{"compound": "rhombohedral Rb3Lu2P3", "space_group": "R-3m", "method": "WC", "density of states within about 0.2 eV of the Fermi level [states/eV per atom]": 0.433}
{"compound": "orthorhombic HfWTiN3", "space_group": "Imm2", "method": "WC", "density of states within about 0.2 eV of the Fermi level [states/eV per atom]": 0.385}
{"compound": "orthorhombic PbCdSSe", "space_group": "Pmm2", "method": "DFT-PBE", "density of states within about 0.2 eV of the Fermi level [states/eV per atom]": 0.057}
{"compound": "tetragonal Pb2CGe", "space_group": "P-4m2", "method": "DFT (r2SCAN)", "density of states within about 0.2 eV of the Fermi level [states/eV per atom]": 0.275, "mean Fermi velocity [10⁵ m/s]": 4.467}